{"compound": "MnCs3O4", "space_group": "#44", "method": "r²SCAN+U", "ΔEf [eV per atom]": -1.8}
{"compound": "Ac2GeI2", "space_group": "#164", "method": "r²SCAN+rVV10", "average QTAIM atomic volume of Ac [Å3]": 28.3, "average QTAIM atomic volume of Ge [Å3]": 42.0, "average QTAIM atomic volume of I [Å3]": 53.1}
{"compound": "Zn9Pt4Ba", "space_group": "#140", "method": "DFT-r2SCAN", "reflectance at 450 nm [%]": 54, "reflectance at 550 nm [%]": 64, "reflectance at 633 nm [%]": 70, "reflectance at 650 nm [%]": 70}
{"compound": "WPuRbO6", "space_group": "#74", "method": "DFT-r2SCAN", "Pu-projected spin moment magnitude from a calculation with spin-orbit coupling [μ_B]": 2.52}
{"compound": "Pd12Y4Si", "space_group": "#229", "method": "DFT-r2SCAN", "4d orbital population per Y atom (occupied states)": 1.9, "DOS-weighted average of E − EF over occupied Y 4d states [eV]": -3.38, "4d orbital population per Pd atom (occupied states)": 9.3, "DOS-weighted average of E − EF over occupied Pd 4d states [eV]": -3.50, "3p orbital population per Si atom (occupied states)": 2.8, "DOS-weighted average of E − EF over occupied Si 3p states [eV]": -4.67}
{"compound": "RhHoGe", "space_group": "#62", "method": "DFT-r2SCAN", "4p orbital population per Ge atom (occupied states)": 2.9, "DOS-weighted average of E − EF over occupied Ge 4p states [eV]": -3.21}
{"compound": "Lu3Pd4", "space_group": "R-3", "method": "DFT-r2SCAN", "EFG Vzz (Lu) [×10²¹ V/m²]": -6.54, "asymmetry parameter of the electric field gradient at Lu": 0.33, "Lu NQCC (absolute value) [MHz]": 552, "highest Lu NQR frequency [MHz]": 117}
{"compound": "Tc7U4Si6", "space_group": "#229", "method": "DFT-r2SCAN", "U-projected spin moment magnitude from a calculation with spin-orbit coupling [μ_B]": 0.58, "Tc-projected spin moment magnitude from a calculation with spin-orbit coupling [μ_B]": 0.13, "net spin moment with SOC [μB per formula unit]": 1.88}